With B2GP-PLYP-D3(BJ)//ωB97X-D3(BJ), we obtain for gaseous Fe(CO)3(PF3)⁺ (doublet, cation of: tricarbonyl(trifluorophosphine)iron) (remark: a ground state's spin is unsure) an electronic energy of the quartet relative to the doublet of 0.33 eV.

With PBE0-D3(BJ)//ωB97X-D3(BJ), we obtain for gaseous CoCp(CO)(NCMe)⁺ (doublet, cation of: (acetonitrile)(carbonyl)(cyclopentadienyl)cobalt) an electronic energy of the quartet relative to the doublet of 0.52 eV.

With B2GP-PLYP-D3(BJ)//ωB97X-D3(BJ), we obtain for gaseous Ni(Me-amd)2⁺ (doublet, cation of: bis(N,N'-dimethylacetamidinato)nickel) (remark: spin-contaminated; an electronic state is unsure) an electronic energy of the quartet relative to the doublet of 0.51 eV.